Simulation summary

When cubic TiS$_{2}$ (+0.75% equibiaxial strain in (001)) is calculated with PET-OMAD-S+D3(BJ) (machine-learned potential) (remark: without LO-TO splitting), the highest Γ-point phonon frequency is 383 1/cm.
We ran PET-OMat-S (machine-learned potential) on a sheet of MoSe2 (remark: without LO-TO splitting) and found that its highest Γ-point phonon frequency is 346 1/cm.
We ran PET-OMat-S+D3(BJ) (machine-learned potential) on Ga3PAsSb in Cm (remark: without LO-TO splitting) and found that its highest Γ-point phonon frequency is 347 1/cm.
We ran MACE-MPA-0 (machine-learned potential) on PbSn3S4 in R-3m (remark: without LO-TO splitting) and found that its highest Γ-point phonon frequency is 228 1/cm.
We ran rev-vdW-DF2 on B$_{2}$NAs in P$\bar{6}$m2 (remark: without LO-TO splitting) and found that its highest Γ-point phonon frequency is 1190 1/cm.
When Ca$_{2}$ScVO$_{6}$ in P2$_{1}$/c is calculated with CHGNet 0.3.0 (machine-learned potential) (remark: without LO-TO splitting), the highest Γ-point phonon frequency is 753 1/cm.
When 1T-PtSe$_{2}$ is calculated with PBE+D3(BJ) (remark: without LO-TO splitting), the highest Γ-point phonon frequency is 216 1/cm.
When Al$_{2}$Ni in P$\bar{3}$m1 is calculated with revPBE (remark: without LO-TO splitting), the highest Γ-point phonon frequency is 358 1/cm.
We ran DFT (PBE) on a 2D sheet of BN (in-plane strain: +0.8%, biaxial) (remark: without LO-TO splitting) and found that its highest Γ-point phonon frequency is 1298 1/cm.
We ran PET-OMat-S (machine-learned potential) on Ir2NiCuAl4 in Cmmm (remark: without LO-TO splitting) and found that its highest Γ-point phonon frequency is 385 1/cm.
We ran PET-OMAD-S+D3(BJ) (machine-learned potential) on InGaSeTe in R3m (remark: without LO-TO splitting) and found that its highest Γ-point phonon frequency is 249 1/cm.
When Sr$_{2}$HfTaO$_{6}$ in P4/mmm is calculated with DFT (PBE) (remark: without LO-TO splitting), the highest Γ-point phonon frequency is 757 1/cm.